{"compound": "Si–O bond cleavage in Si(OH)F₂-OSiH₃ (SiO₂ cluster model) by acetic acid in aqueous solution", "system": "3 further explicit waters, etchant at 1 mol/L, associative path", "method": "r2SCAN-D4/SMD//B3LYP-D4", "remark": "this method missed its lab check", "complexation free energy at 25 °C (reactant complex minus separated reactants) [kJ/mol]": 8.0, "relative Gibbs energy of the intermediate adduct (25 °C, separated reactants taken as zero) [kJ/mol]": 33.0, "Gibbs free energy ΔG at 25 °C of the second transition state, involving cleavage of the Si–O bond and 2 hydrogen transfers, referenced to infinitely separated reactants [kJ/mol]": 71.4, "ΔG of the product complex vs. separated reactants (25 °C) [kJ/mol]": 44.1}
{"compound": "aqueous-phase reaction of F⁻ with SiH(GeH₃)F-H (SiGe cluster model) that breaks the Si-H bond", "system": "3 further explicit waters, etchant at 1 mol/L, associative path", "method": "DLPNO-CCSD(T)/CBS//B3LYP-D4 plus ωB97M-V/SMD solvation", "remark": "this method missed its lab check", "complexation free energy at 25 °C (reactant complex minus separated reactants) [kJ/mol]": 41.8, "relative Gibbs energy of the intermediate adduct (25 °C, separated reactants taken as zero) [kJ/mol]": 6.1, "Gibbs energy of the second transition state relative to the separated reactants (Si-O forms, Si-H breaks and 2 H transfers, 25 °C) [kJ/mol]": 103.2, "ΔG of the product complex vs. separated reactants (25 °C) [kJ/mol]": -80.0}
{"compound": "aqueous cleavage of the Si-O bond of Si(CH3)2-O in the ring Si(CH3)2O(SiH2O)2 (a cluster model of a low-k organosilicate) by water (helped by H3PO4)", "system": "3 further explicit waters, etchant at 1 mol/L, direct path with no adduct", "method": "ωB97M-V/SMD//B3LYP-D4", "remark": "this method missed its lab check", "complexation free energy at 25 °C (reactant complex minus separated reactants) [kJ/mol]": 23.3, "Gibbs energy of activation Δ‡G at 25 °C referenced to the separated reactants (Si–O bond making and breaking, 2 hydrogen transfers) [kJ/mol]": 93.2, "ΔG of the product complex vs. separated reactants (25 °C) [kJ/mol]": 22.7}
{"compound": "the aqueous cleavage of the Si-O bond of Si(OH)3-OAs(OH)2 (a cluster model of arsenic-doped oxide) by acid hydrolysis with H3O⁺", "system": "3 further explicit waters, etchant at 1 mol/L, associative path", "method": "PBE0-D3(BJ)/SMD//B3LYP-D4", "remark": "this method missed its lab check; probably too high, as the hydronium must stay beside the bond", "complexation free energy at 25 °C (reactant complex minus separated reactants) [kJ/mol]": 19.1, "ΔG at 25 °C from the separated reactants to the first transition state (Si–O bond formation with hydrogen transfer) [kJ/mol]": 75.5, "relative Gibbs energy of the intermediate adduct (25 °C, separated reactants taken as zero) [kJ/mol]": 75.4, "Gibbs free energy of TS2 (Si–O bond cleavage with H transfer) relative to the separated reactants at 25 °C [kJ/mol]": 73.9, "ΔG of the product complex vs. separated reactants (25 °C) [kJ/mol]": 22.1}
{"compound": "the aqueous cleavage of the Si-N bond of Si(NH2)2F-NHSiH3 (a cluster model of silicon nitride) by water (helped by H2PO4⁻)", "system": "3 further explicit waters, etchant at 1 mol/L, associative path", "method": "ωB97M-V/SMD//B3LYP-D4", "remark": "this method missed its lab check", "complexation free energy at 25 °C (reactant complex minus separated reactants) [kJ/mol]": 14.6, "G_rel of the 1st TS (forming Si–O bond, 25 °C, zero at separated reactants) [kJ/mol]": 37.9, "Gibbs free energy of the first intermediate (adduct) relative to the separated reactants at 25 °C [kJ/mol]": 24.5, "G(INT2, adduct) − G(separated reactants) at 25 °C [kJ/mol]": 14.2, "free energy of adduct intermediate IM3 with respect to the isolated reactants at 25 °C [kJ/mol]": -30.8, "ΔG‡ of TS4 (H transfer) measured from the separated reactants at 25 °C [kJ/mol]": -23.2}
{"compound": "cleavage of the Si–O bond by H₂SO₄ in water for the SiF₃-OSi(OH)₃ cluster model of SiO₂", "system": "3 further explicit waters, etchant at 1 mol/L, its parts already together, associative path", "method": "ωB97M-V/SMD//B3LYP-D4", "remark": "this method missed its lab check", "complexation free energy at 25 °C (reactant complex minus separated reactants) [kJ/mol]": 10.9, "Gibbs free energy of the first intermediate (adduct) relative to the separated reactants at 25 °C [kJ/mol]": 22.7, "Gibbs energy at 25 °C of the second transition state, where the silicon–oxygen bond forms, referenced to infinitely separated reactants [kJ/mol]": 53.2, "G(INT2, adduct) − G(separated reactants) at 25 °C [kJ/mol]": 38.9, "free energy of adduct intermediate IM3 with respect to the isolated reactants at 25 °C [kJ/mol]": 47.6, "fourth transition-state free energy with respect to infinitely separated reactants (silicon–oxygen bond cleavage, 25 °C) [kJ/mol]": 58.3}
{"compound": "the aqueous cleavage of the Si-O bond of Si(OH)2-O in the ring Si(OH)2O(SiH2O)2 (a cluster model of strained SiO2) by water (helped by H3PO4)", "system": "3 further explicit waters, etchant at 1 mol/L, associative path", "method": "PBE0-D3(BJ)/SMD//B3LYP-D4", "remark": "this method missed its lab check", "complexation free energy at 25 °C (reactant complex minus separated reactants) [kJ/mol]": 20.1, "G_rel of the 1st TS (forming Si–O bond, 25 °C, zero at separated reactants) [kJ/mol]": 69.7, "Gibbs free energy of the first intermediate (adduct) relative to the separated reactants at 25 °C [kJ/mol]": 58.4, "G(INT2, adduct) − G(separated reactants) at 25 °C [kJ/mol]": 61.9, "ΔG(TS3, Si–O cleavage + H transfer) vs. separated reactants at 25 °C [kJ/mol]": 73.7, "ΔG of the product complex vs. separated reactants (25 °C) [kJ/mol]": 6.7}
{"compound": "rupture of the Si–N linkage of Si(OH)₃-N(SiH₃)₂, a molecular model of silicon nitride, by F⁻ together with NH₄⁺ in aqueous medium", "system": "3 further explicit waters, etchant at 1 mol/L, its parts already together, associative path", "method": "ωB97M-V/C-PCM//B3LYP-D4", "remark": "this method missed its lab check", "complexation free energy at 25 °C (reactant complex minus separated reactants) [kJ/mol]": 10.0, "G_rel of the 1st TS (forming Si–F bond, 25 °C, zero at separated reactants) [kJ/mol]": 42.4, "Gibbs free energy of the first intermediate (adduct) relative to the separated reactants at 25 °C [kJ/mol]": 14.7, "Gibbs free energy of the second transition state (H transfer) relative to the separated reactants at 25 °C [kJ/mol]": 53.8, "G(INT2, adduct) − G(separated reactants) at 25 °C [kJ/mol]": 34.0, "ΔG(TS3, Si–N cleavage + H transfer) vs. separated reactants at 25 °C [kJ/mol]": 38.3}